DFT results

Formula; Case; Functional; Remark; Result
Gd impurity replacing Hf at the 180° DW on (010) in the polar o-phase (Pca2_1) of HfO2; with the tetragonal pattern kept and the polar layers in register, charge -1, defect at (0, 0, 0) of the non-polar parent's cell, one defect per 53 Å² of wall, wall moving with oxygen staying in its cation tetrahedron; r2SCAN on r2SCAN+rVV10 geometries; not checked against measurements; domain-wall propagation barrier in the absence of the defect, at equal wall area 0.282 eV
gaseous CaH2; name: calcium dihydride; binary-encounter-Bethe (BEB) theory on Hartree-Fock orbitals with an ωB97M-V threshold; not checked against measurements; "σ_ion (total, electron impact, 10 eV) 0.729 Å²; σ_ion (total, electron impact, 12 eV) 1.90 Å²; σ_ion (total, electron impact, 15 eV) 3.29 Å²; σ_ion (total, electron impact, 20 eV) 4.72 Å²; σ_ion (total, electron impact, 30 eV) 5.83 Å²; σ_ion (total, electron impact, 50 eV) 5.89 Å²"
a 5-atom Rh cluster on bare ZrN(100); lowest form found, unreacted with the surface; RPBE; "the same calculation in r2SCAN+rVV10 missed its lab check; the program warned about an electronic state"; "energy gain per atom on clustering of isolated adatoms (positive if clustering is favourable) 0.46 eV; energy cost of splitting off one atom as an isolated adatom 0.93 eV; E_form per atom (vs. bulk metal) 0.59 eV; mean adsorption energy per atom relative to free atoms (positive = exothermic) 4.40 eV; reaction energy for dissociation into adsorbed fragments of 3 and 2 atoms 1.08 eV"
clean surface of InGaZnO4 in the amorphous phase; "C atom (bonded to 3 H and C; one of 3 alike) of intact adsorbed dicobalt hexacarbonyl tert-butylacetylene, coverage 0.86 per nm²"; r2SCAN ΔSCF on r2SCAN+rVV10 geometries; "not checked against measurements; one small patch, and a learned potential made the glass"; "core-level C 1s binding-energy shift (relative to C bonded to 3 H and C in gaseous CCTBA) -0.10 eV; initial-state part of the C 1s shift (relative to C bonded to 3 H and C in gaseous CCTBA) 0.56 eV; final-state (screening) part of the C 1s shift (relative to C bonded to 3 H and C in gaseous CCTBA) -0.66 eV"